Computed values

With binary-encounter-Bethe (BEB) theory on Hartree-Fock orbitals with an ωB97M-V threshold, we obtain for gaseous BMe2F (name: fluorodimethylborane) (remark: this method missed its lab check) a peak total electron-impact ionization cross section of 8.22 Å².
With binary-encounter-Bethe (BEB) theory on G0W0 levels//ωB97X-D3(BJ), we obtain for gaseous NbF5(PMe3) (name: pentafluoro(trimethylphosphine)niobium) (remark: not checked against measurements) a peak total electron-impact ionization cross section of 22.0 Å² and an electron energy at the peak of the ionization cross section of 92 eV.
With binary-encounter-Bethe (BEB) theory on G0W0 levels//ωB97X-D3(BJ), we obtain for gaseous Re(OH)4 (name: tetrahydroxorhenium) (remark: not checked against measurements) a peak total electron-impact ionization cross section of 14.0 Å² and an electron energy at the peak of the ionization cross section of 86 eV.
Calculations on gaseous PF3 (name: phosphorus trifluoride) with binary-encounter-Bethe (BEB) theory on Hartree-Fock orbitals with an ωB97M-V threshold (remark: this method missed its lab check) yield a peak total electron-impact ionization cross section of 5.19 Å².
With binary-encounter-Bethe (BEB) theory on G0W0 levels//ωB97X-D3(BJ), we obtain for gaseous HfH4 (name: hafnium tetrahydride) (remark: not checked against measurements) a peak total electron-impact ionization cross section of 6.92 Å² and an electron energy at the peak of the ionization cross section of 60 eV.
With binary-encounter-Bethe (BEB) theory on Hartree-Fock orbitals with an ωB97M-V threshold, we obtain for gaseous BPhCl2 (name: dichloro(phenyl)borane) (remark: this method missed its lab check) a peak total electron-impact ionization cross section of 19.5 Å².
Calculations on gaseous Fe(CO)4(N2) (name: tetracarbonyl(dinitrogen)iron) with binary-encounter-Bethe (BEB) theory on Hartree-Fock orbitals with an ωB97M-V threshold (remark: not checked against measurements; its ionization threshold is unsure) yield a peak total electron-impact ionization cross section of 15.7 Å² and an electron energy at the peak of the ionization cross section of 104 eV.
With binary-encounter-Bethe (BEB) theory on G0W0 levels//ωB97X-D3(BJ), we obtain for gaseous Mo(EtCp)2 (name: bis(ethylcyclopentadienyl)molybdenum) (remark: not checked against measurements) a peak total electron-impact ionization cross section of 44.4 Å² and an electron energy at the peak of the ionization cross section of 68 eV.
With binary-encounter-Bethe (BEB) theory on G0W0 levels//ωB97X-D3(BJ), we obtain for gaseous Sn(OMe) (name: methoxotin) (remark: this method missed its lab check) a peak total electron-impact ionization cross section of 9.63 Å².
With binary-encounter-Bethe (BEB) theory on G0W0 levels//ωB97X-D3(BJ), we obtain for gaseous Ge(dmae)2 (name: bis(2-dimethylaminoethoxo)germanium) (remark: this method missed its lab check) a peak total electron-impact ionization cross section of 36.6 Å².
With binary-encounter-Bethe (BEB) theory on G0W0 levels//ωB97X-D3(BJ), we obtain for gaseous ZnMe2(PMe3) (name: dimethyl(trimethylphosphine)zinc) (remark: this method missed its lab check) a peak total electron-impact ionization cross section of 22.7 Å².
With binary-encounter-Bethe (BEB) theory on Hartree-Fock orbitals with an ωB97M-V threshold, we obtain for gaseous PI (name: phosphorus monoiodide) (remark: this method missed its lab check) a peak total electron-impact ionization cross section of 9.20 Å².